First-principles data

* K2NaPaSe4 [P2/m]: r²SCAN+rVV10 field gradient Vzz (Na) 0.26 ×10²¹ V/m², field gradient's asymmetry (Na) 0.93, quadrupole coupling size (Na) 0.659 MHz, highest NQR line (Na) 0.374 MHz, field gradient Vzz (Pa) -24.8 ×10²¹ V/m², field gradient's asymmetry (Pa) 0.91
* Tl2MgBr8 [C2/c]: r²SCAN+rVV10 mean Bader basin volume (Tl) 24.0 Å³, mean Bader basin volume (Mg) 6.0 Å³, mean Bader basin volume (Br) 37.7 Å³